Simulation summary

According to r²SCAN+rVV10, one NH3 molecule in silicon-rich amorphous SiN:H containing 13 at.% hydrogen (modeled as Si<sub>52</sub>N<sub>56</sub>H<sub>16</sub>) (static, min.-energy site, 1 cell, d(center–nearest atom) = 1.93 Å in pristine glass, min. contact d(N···H) = 1.88 Å) (remark: the glass is a bond-switching model; for the intact gas, which may also react with the glass) has a molecular Bader charge of 0.02 e, a longest molecular bond length of 1.022 Å, a maximum displacement magnitude among the glass matrix atoms of 0.26 Å and a strain energy of the glass network of 0.07 eV. At the DFT-PBEsol level, a single antimony atom on the (110) face of aluminum (remark: the same calculation in r2SCAN+rVV10 missed its lab check on barriers) shows a lowest hopping diffusion barrier of 0.677 eV and an adatom–surface atom exchange barrier, E<sub>ex</sub> of 0.731 eV. At the detailed balance with unit sticking on optB88-vdW//rev-vdW-DF2 level, the cyclo-CH(CH<sub>2</sub>CH<sub>3</sub>)CH<sub>2</sub>CH<sub>2</sub>CH<sub>2</sub>CH<sub>2</sub> adsorption structure on RuAl(110) with Al/Ru surface termination (remark: the same calculation in rev-vdW-DF2 missed its lab check on binding energies) shows a log10 k<sub>des</sub> (s⁻¹) at 200 °C of 5.8, a log10 k<sub>des</sub> (s⁻¹) at 300 °C of 7.8 and a log10 k<sub>des</sub> (s⁻¹) at 400 °C of 9.2. At the DFT-HSE06 level, the (S<sub>N</sub>–Zr<sub>Al</sub>) defect complex in wurtzite AlN (P6<sub>3</sub>mc) (charge -1, spin 1/2, about C1 symmetry, nucleus: Zr with 4 N at 2.13 to 2.50 Å and 1 S at 2.42 Å, part of the defect and with the most spin) (remark: the ground state is unsure) shows a Voronoi spin population of the atom of 0.487 electrons, a s-orbital spin population in the atom's PAW sphere of 0.027 electrons, a l = 1 component of the spin population in the atom's PAW sphere of -0.003 electrons, an atomic d spin population ρ<sub>d</sub> (PAW sphere) of 0.319 electrons and a N<sub>f</sub>↑ − N<sub>f</sub>↓ in the atom's PAW sphere of 0.001 electrons.